Simulation summary

Compound, Space group, Case, Functional, Remark, Result
ordered Y3Ta0.5Nb0.5O7, C2/m, "neutral O monovacancy (site 1 of 5), 44-atom cell", PBEsol+DMFT, -, largest long-lived d-shell local moment in the paramagnetic state 0.066 μB; max. d-shell μ_inst 1.399 μB
TiV2Ir(110), Ama2, 3.9 Å film, r2SCAN, -, mean nearest-neighbour distance 2.282 Å; film thickness (nucleus to nucleus) 2.693 Å; closest atom–atom distance 2.033 Å
NbAs2, C2/m, "Fe replacing As (8-fold site), 1 in 24", MACE-MPA-0 (machine-learned potential), -, substitutional energy 2.44 eV
CrCo4, I4/m, -, r2SCAN, doubtful, magnetic moment per atom 0.87 μB per atom
Si2CN4, Aea2, "Mn replacing Si, 25% Mn", PBEsol+DMFT, -, largest long-lived d-shell local moment in the paramagnetic state 2.939 μB; max. d-shell μ_inst 3.180 μB
Ti3Pd3Ge2Si(10-10), P-62m, 5.7 Å film, HSEsol, -, density of states N(E) averaged over approximately EF ± 0.2 eV 0.592 states/eV per atom
InAuZrTe3, -, "(010) film, about 8 Å thick (on the ordered crystal's own axes), with Hg for the outermost In", r2SCAN, -, density of states N(E) averaged over approximately EF ± 0.2 eV 0.481 states/eV per atom
CrAl4, -, "(101) thin film, about 12 Å thick ({215} on the underlying tetragonal axes), with Ga for the outermost Al", HSE06, -, density of states N(E) averaged over approximately EF ± 0.2 eV 0.361 states/eV per atom; spin polarization ratio near the Fermi energy -22.26 %; highest spin moment of any atom 3.533 μB
MgY2Te4(010), C2/m, 6.4 Å film, LDA, -, calculated min. direct gap 1.288 eV
Ba2Ag2SeTeF2, P4mm, "neutral Ag-on-Se antisite, 32-atom cell", r2SCAN+D3(BJ)-ATM, -, highest spin moment of any atom 0.069 μB
CaF2, P-62m, "neutral H interstitial defect, 27-atom cell", PBEsol+SOC, -, net μ_spin per cell 1 μB; highest spin moment of any atom 0.286 μB; maximum absolute m_orb over all atomic sites 0.001 μB
Pd6CuIn, P4/mmm, "Pt replacing Pd (next to 2 Cu, 2 In and 8 Pd), 1 in 24", r2SCAN+rVV10, -, density of states N(E) averaged over approximately EF ± 0.4 eV 0.815 states/eV per atom
MgTi2C, R3m, -, HSE06, -, density of states N(E) averaged over approximately EF ± 0.4 eV 0.488 states/eV per atom
Ga2Al2B2As5P, C2, -, HSE06, -, average nearest-neighbor distance around P (CN = 4) 2.219 Å; average nearest-neighbor distance around As (CN = 4) 2.342 Å
tetragonal Nb4N3, -, "Mn replacing Nb (5-fold site), 1 in 20", HSE06, -, density of states N(E) averaged over approximately EF ± 0.4 eV 0.320 states/eV per atom; spin polarization ratio near the Fermi energy 0.93 %; net μ_spin per cell 3.92 μB; highest spin moment of any atom 4.122 μB
InGa6P3As4, P1, "neutral As monovacancy (site 1 of 4), 28-atom cell, from the pure elements", PBEsol, -, defect formation energy 3.14 eV